With r²SCAN+rVV10, we obtain for CdI2-type FeBr2 a density of states N(E) averaged over approximately EF ± 0.2 eV of 0.812 states/eV per atom, a ⟨vF⟩ of 1.587 10⁵ m/s, a near-EF spin polarization of -100 % and a maximum site-projected spin moment of 3.577 μ_B. In experiments on it, the ordered moment is 4.4 μB (CdI2 type, for Fe, extrapolated to 0 K).
With GGA-PBE, we obtain for Nb2IrNiSi2 (space group #166) a density of states N(E) averaged over approximately EF ± 0.2 eV of 0.422 states/eV per atom.
With GGA-PBEsol, we obtain for a freestanding sheet of Ga2Te3 a density of states N(E) averaged over approximately EF ± 0.2 eV of 0.455 states/eV per atom.
With GGA-PBEsol, we obtain for PtAgCuAl (space group Pmmm) a density of states N(E) averaged over approximately EF ± 0.2 eV of 0.373 states/eV per atom and a ⟨vF⟩ of 7.050 10⁵ m/s.